Simulation summary

Formula  Symmetry  Theory  Theoretical largest gap near EF [eV]  Theoretical occupied-unoccupied gap [eV]
In4GaAl2As7  Cm  DFT-HSE06  1.056  1.056